First-principles data

Sr$_2$Fe$_4$GeP$_3$ (space group Amm2) by DFT-LDA (remark: doubtful: it includes the strain energy of another functional's geometry) -> ΔH$_f$ -0.84 eV/atom
Pb$_3$ZnSe$_2$Te$_2$ (space group R$\bar{3}$m) by r2SCAN meta-GGA -> ΔH$_f$ -0.48 eV/atom
NaIrF6 (space group R-3m) by DFT (PBEsol) -> ΔH$_f$ -1.81 eV/atom
Lu$_2$Sc$_3$Ga$_2$N$_7$ (space group I4mm) by DFT (PBEsol) -> ΔH$_f$ -1.42 eV/atom
BaMn2PBi (space group I4mm) by DFT (PBEsol) (remark: not the ground state) -> ΔH$_f$ -0.41 eV/atom
Hf$_5$Sb$_4$ (space group P6$_3$/mcm) by MACE-MPA-0 (machine-learned potential) -> ΔH$_f$ -0.43 eV/atom
Hf$_3$PdNi$_2$ (space group P4/mmm) by HSE06 hybrid DFT -> ΔH$_f$ -0.45 eV/atom
ordered Ge$_{1.5}$Si$_{1.5}$C$_4$ (space group R3m) by MACE-MPA-0 (machine-learned potential) -> ΔH$_f$ 0.35 eV/atom
In$_2$SnSi$_3$O$_{11}$ (space group P1) by r2SCAN+D3(BJ) -> ΔH$_f$ -2.33 eV/atom
NaLiInSbS$_4$ (space group P2/m) by DFT (PBEsol) -> ΔH$_f$ -0.81 eV/atom
Ni$_3$AgCu$_4$ (space group P2/m) by DFT (PBEsol) -> ΔH$_f$ 0.09 eV/atom
Cr$_2$Ni$_2$AgAu$_3$ (space group Fmmm) by DFT (PBEsol) -> ΔH$_f$ 0.19 eV/atom
ZrVPd$_2$Si$_4$ (space group Pmmm) by WC -> ΔH$_f$ -0.53 eV/atom
Zn2Ga3AlO8 (space group R-3m) by DFT-LDA (remark: doubtful: it includes the strain energy of another functional's geometry) -> ΔH$_f$ -2.32 eV/atom
In$_2$Ge$_2$O$_7$ (space group P4$_3$2$_1$2) by OFR2 (remark: doubtful: it includes the strain energy of another functional's geometry) -> ΔH$_f$ -1.69 eV/atom
HgZnSSe (space group P2/m) by HSE06 hybrid DFT (remark: doubtful: it includes the strain energy of another functional's geometry) -> ΔH$_f$ -0.26 eV/atom
CoIr$_2$Ge$_4$ (space group C2/m) by MACE-MPA-0 (machine-learned potential) -> ΔH$_f$ -0.22 eV/atom
In2VF6 (space group C2/m), spins ferromagnetic by r2SCAN meta-GGA (remark: doubtful: it includes the strain energy of another functional's geometry) -> ΔH$_f$ -2.57 eV/atom
ZrIr2SiGe (space group I4mm) by vdW-DF-C09 (remark: doubtful: it includes the strain energy of another functional's geometry) -> ΔH$_f$ -0.69 eV/atom
HfCuSi (space group P63/mmc) by optB86b-vdW (remark: doubtful: it includes the strain energy of another functional's geometry) -> ΔH$_f$ -0.55 eV/atom
ordered In$_{0.375}$Ga$_{0.5}$Al$_{0.125}$As (space group Pm) by WC (remark: doubtful: it includes the strain energy of another functional's geometry) -> ΔH$_f$ -0.26 eV/atom
CoCu$_2$Al$_4$ (space group R$\bar{3}$m) by DFT (PBEsol) -> ΔH$_f$ -0.15 eV/atom
Zn3Sn3Se4Te2 (space group C2/m) by rMS-RPBEl (remark: doubtful: it includes the strain energy of another functional's geometry) -> ΔH$_f$ -0.17 eV/atom
Rh$_5$Fe (space group P4/mmm) by HSE06 hybrid DFT (remark: doubtful: it includes the strain energy of another functional's geometry) -> ΔH$_f$ -0.10 eV/atom